DFT results

In7Se2S7 [C2/m] | r²SCAN+rVV10 | resistivity scaling figure of merit ρ0 × λ: 34.6 10⁻¹⁶ Ω m² | product of bulk resistivity and mean free path along the most favourable axis: 21.2 10⁻¹⁶ Ω m² | resistivity scaling figure of merit ρ0 × λ (worst axis): 62.0 10⁻¹⁶ Ω m² | degree of current spin polarization (negative when minority-spin dominated): 0.00 %
Cu2Zn2Ga [P3m1] | DFT (r2SCAN) | bulk modulus B0: 111 GPa
yttrium nickel boride (Y2NiB3) [Pmmm] | DFT (r2SCAN) | heat of formation: -0.51 eV atom⁻¹
iron aluminum nitride (FeAl2N3) [I-4m2] | hybrid DFT (HSE06) | computed minimum direct band gap: 3.70 eV
potassium sodium indium phosphide (K2NaInP2) [Ibam] | hybrid DFT (HSE06) | computed minimum direct band gap: 1.91 eV
LiSn2N3 [Cmc21] | DFT (r2SCAN) | mass density: 5.62 g cm⁻³ | decomposition energy (negative if stable): 37 meV per atom | crystal binding energy relative to isolated atoms: 3.85 eV atom⁻¹
cesium gallium selenide (CsGa3Se5) [P21/c] | DFT (r2SCAN) | r2SCAN high-frequency relative permittivity: 5.12
AgGaSi2AsP3 [P1], temperature: 300, grain: 50 | Boltzmann equation in the hybrid HSE06 | average κL at 300 K (HSE06, BTE): 13.60 W/(m K) | lattice thermal conductivity along the least conductive direction at 300 K (BTE, HSE06): 11.91 W/(m K) | max-to-min anisotropy ratio of the phonon thermal conductivity at 300 K from HSE06 BTE calculations: 1.22 | mean ratio of phonon linewidth to phonon frequency at 300 K from the Boltzmann equation with HSE06 force constants: 0.74 % | relative coherence contribution to the lattice thermal conductivity at 300 K (BTE, HSE06): 0.44 % | κl,avg (HSE06, T = 300 K, grain size 50 nm): 3.5 W/(m K)